Computed values

With r2SCAN+rVV10, we obtain for a C atom (in a molecule with no bond to the surface; bonded to H, 2 C and Zr; one of 5 alike) of intact adsorbed ZrCp(NMe2)3 on a-SiO2 (4.1 Si-CH3/nm²) (coverage 0.69 per nm²) (remark: one small patch, and a learned potential made the glass) a bond length C-H of 1.08 Å, a shortest bond length C-C of 1.41 Å, a longest bond length C-C of 1.42 Å, a bond length C-Zr of 2.58 Å and a height above the adsorbate-free surface's top heavy atom of 2.8 Å.
With r2SCAN+rVV10, we obtain for a C atom (bonded to H and 2 C; one of 2 alike) of intact adsorbed thiophene on hydroxylated monoclinic HfO2(-111) surface (2.3 terminal OH/nm², 2.3 bridging OH/nm²) (coverage 0.76 per nm²) a bond length C-H of 1.08 Å, a shortest bond length C-C of 1.36 Å, a longest bond length C-C of 1.42 Å and a height above the adsorbate-free surface's top heavy atom of 1.9 Å.
Calculations on a C atom (in C8H13Pt; bonded to H and 2 C, and to 3 Mo of the surface; one of 2 alike) of the adsorbed product of the step Pt(MeCp)Me3 → Pt(MeCp)Me2* + Me* on clean Mo(110) surface (coverage 0.89 per nm²) with r2SCAN+rVV10 (remark: the product may have lower forms) yield a bond length C-H of 1.10 Å, a shortest bond length C-C of 1.50 Å, a longest bond length C-C of 1.54 Å, a shortest bond length C-Mo (to the surface) of 2.38 Å, a longest bond length C-Mo (to the surface) of 2.60 Å and a height above the adsorbate-free surface's top heavy atom of 1.9 Å.